Calculated properties

We ran DFT-r2SCAN on Ti2Cr3Ge4 [Pnma, No. 62] and found that its cell volume per atom is 15 Å³/atom. We ran r²SCAN+rVV10 on MnRh3Sb4 [Aem2] and found that its cell volume per atom is 19 Å³/atom.